Computed values

O8 Pb1 Se2 Zn1 (space group R-3) by r2SCAN shifted to the HSE06 gap → refractive index at 589 nm (across c) 1.99, refractive index at 589 nm (along c) 1.93
MgSc2I6 (space group C2/m) by r2SCAN+rVV10 shifted to the HSE06 gap → refractive index at 589 nm (along b) 1.71, refractive index at 589 nm (at 23° from a) 2.35, refractive index at 589 nm (at 42° from c) 2.94
C3HI2NS (space group P21/c) by r2SCAN+rVV10 shifted to the HSE06 gap → refractive index at 589 nm (nearly perpendicular to the ab plane) 1.73, refractive index at 589 nm (at 3° from a) 2.15, refractive index at 589 nm (along b) 2.27
Li7Fe5O12 (space group C2) by r2SCAN+U shifted to the HSE06 gap → refractive index at 589 nm (at 11° from a) 2.69, refractive index at 589 nm (at 19° from c) 2.81, refractive index at 589 nm (along b) 3.22
Ca1 O12 Pd2 Sr7 (space group R32) by r2SCAN shifted to the HSE06 gap → refractive index at 589 nm (across c) 2.17, refractive index at 589 nm (along c) 2.22
Ga1 P1 Se4 (space group P-42c) by r2SCAN+rVV10 shifted to the HSE06 gap → refractive index at 589 nm (across c) 2.70, refractive index at 589 nm (along c) 2.62
monoclinic trizinc diborate by r2SCAN shifted to the HSE06 gap → refractive index at 589 nm (at 11° from a) 1.66, refractive index at 589 nm (along b) 1.72, refractive index at 589 nm (at 25° from c) 1.74; vs experiment: Zn3(BO3)2 (phase not stated): refractive index 1.72 (at 589 nm, greatest principal value)
Fe1 Ni2 O24 P6 V3 (space group P1) by r2SCAN+U shifted to the HSE06 gap → refractive index at 589 nm (at 43° from c) 1.63, refractive index at 589 nm (at 22° from b) 1.82, refractive index at 589 nm (at 39° from a) 1.91
As2 Cd1 Cs2 Mg1 (space group P-4m2) by r2SCAN+rVV10 shifted to the HSE06 gap → refractive index at 589 nm (across c) 3.25, refractive index at 589 nm (along c) 3.05
Cs1 F6 Sb1 Sn1 (space group P3) by r2SCAN shifted to the HSE06 gap → refractive index at 589 nm (across c) 1.67, refractive index at 589 nm (along c) 1.59
As1 Bi1 O5 Pb1 (space group C2/m) by r2SCAN shifted to the HSE06 gap → refractive index at 589 nm (at 50° from c) 2.15, refractive index at 589 nm (along b) 2.17, refractive index at 589 nm (at 28° from a) 2.24
Br6 Cu2 Tc1 (space group R-3) by r2SCAN+rVV10 shifted to the HSE06 gap → refractive index at 589 nm (across c) 2.90, refractive index at 589 nm (along c) 2.67
Cl10 Gd6 Ni1 (space group P-1) by r2SCAN+rVV10 shifted to the HSE06 gap → refractive index at 589 nm (at 24° from c) 1.22, refractive index at 589 nm (at 30° from a) 1.36, refractive index at 589 nm (at 54° from b) 1.54
C1 Cu1 Na2 O7 P1 (space group P21/m) by r2SCAN shifted to the HSE06 gap → refractive index at 589 nm (at 13° from a) 1.96, refractive index at 589 nm (at 11° from c) 2.38, refractive index at 589 nm (along b) 2.72
beta-K2SO4-type rubidium zinc bromide by r2SCAN+rVV10 shifted to the HSE06 gap → refractive index at 589 nm (along a) 1.76, refractive index at 589 nm (along b) 1.75, refractive index at 589 nm (along c) 1.74
Ag1 Mn1 S2 (space group P-1) by r2SCAN shifted to the HSE06 gap → refractive index at 589 nm (at 26° from b) 2.85, refractive index at 589 nm (at 13° from a) 3.80, refractive index at 589 nm (at 20° from c) 3.57